DFT results

Compound	Space group	System	Theory	Remark	Result
+2 charged peroxide defect (self-trapped holes) in amorphous indium gallium zinc oxide (In:Ga:Zn = 2:1:2)	-	-	r²SCAN	a learned potential made the glass; not checked against measurements, and a related check on crystals missed	std. dev. of the (+2/0) CTL over VBM sites 0.27 eV; standard deviation of the (+2/0) charge transition level above the VBM, across sites at the top of the valence band 0.30 eV
cubic HgBa	Pm$\bar{3}$m, No. 221	crystal structure from r2SCAN	LAK	-	mean Fermi velocity v$_{F}$ 7.23 ×10⁵ m/s
dissociation of NbOBr$_{2}$ into NbOBr and Br in the gas phase	-	-	B2GP-PLYP-D3(BJ)//ωB97X-D3(BJ)	not checked against measurements	BDE(0 K) 4.28 eV
bond-cleaving attack of HF, accompanied by H$_{3}$PO$_{4}$, on the Si–N bond of the Si3N4 cluster model Si(OH)$_{3}$-N(SiH$_{3}$)$_{2}$ in water	-	3 extra explicit H2O, [preassociated etchant] = 1 M, associative mechanism	ωB97M-V/SMD//B3LYP-D4	this method missed its lab check	free energy of the pre-reaction complex with respect to the isolated reactants at 25 °C 23.6 kJ mol⁻¹; G$_{rel}$ of the 1st TS (forming Si–F bond, 25 °C, zero at separated reactants) 58.1 kJ mol⁻¹; ΔG of the first intermediate (adduct) vs. separated reactants at 25 °C 39.1 kJ mol⁻¹; Gibbs energy ΔG at 25 °C of transition state 2 (2 hydrogen transfers) referenced to infinitely separated reactants 42.1 kJ mol⁻¹; Gibbs free energy of the second intermediate (adduct) relative to the separated reactants at 25 °C 25.9 kJ mol⁻¹; TS3 free energy referenced to the free reactants (H transfer, 25 °C) 48.0 kJ mol⁻¹